Simulation summary

formula & symmetry & theory & optical absorption per unit volume of a small spherical particle in water between 400 and 700 nm [μm²/μm³] & optical absorption per unit volume of a small spherical particle in water between 700 and 1350 nm [μm²/μm³] \\
\hline
Al1 Cu1 Mg2 Pd2 Y3 & Amm2 & r2SCAN & 22 & 6.1 \\
Cu2AuAl & I4/mmm & r2SCAN & 19 & 3.5 \\
Hf1 Mo3 Nb2 & P4/mmm & r2SCAN & 13 & 3.7 \\
As1 Ge1 Ni1 & Pmn2₁ & r2SCAN & 7.8 & 3.6 \\